Computed values

Formula, Case, Functional, Remark, Result
amorphous InGaZnO₄ (a-InGaZnO₄), "O atom (bonded to 3 In and 1 Zn; 2.86 Å from the defect) at an O vacancy holding one H (charge +1; as H on metal; the missing O was bonded to 1 In, 1 Ga and 2 Zn; nearest metals Ga at 1.9 Å, In at 2.3 Å, Zn at 2.6 Å, Zn at 3.1 Å and In at 3.6 Å)", LAK on r2SCAN geometries, "such values missed their lab check; a learned potential made the glass; includes a lasting rearrangement of the glass; the sign means little, as η is near 1", C_Q(¹⁷O) 1.49 MHz
amorphous indium gallium zinc oxide with an atomic ratio of In:Ga:Zn = 2:2:1, "O atom (bonded to 3 In and 1 Ga; to 2 In and 1 Ga without the defect; 3.49 Å from the defect) at interstitial H (charge +1; as a hydroxyl; nearest metals Zn at 2.3 Å, In at 2.5 Å, Zn at 2.6 Å, In at 2.6 Å and In at 2.8 Å)", DFT-r2SCAN, such values missed their lab check; a learned potential made the glass, C_Q(¹⁷O) -3.61 MHz; EFG asymmetry parameter η 0.84
amorphous In-Ga-Zn oxide (In:Ga:Zn = 2:1:1), "O atom (bonded to 1 In and 2 Ga at 1.86 to 2.13 Å), defect-free, quenched sample 5", HSE06 on r2SCAN geometries, such values missed their lab check; a learned potential made the glass, C_Q(¹⁷O) 5.07 MHz
amorphous In-Ga-Zn oxide (In:Ga:Zn = 1:3:2), "O atom (bonded to 1 In and 2 Ga at 1.83 to 2.25 Å), defect-free, quenched sample 3", HSE06 on r2SCAN geometries, such values missed their lab check; a learned potential made the glass, C_Q(¹⁷O) -4.23 MHz